With DFT-PBEsol, we obtain for 3C-CSi (remark: doubtful: it includes the strain energy of another functional's geometry) an energy relative to the R3m structure of 0.94 meV/atom.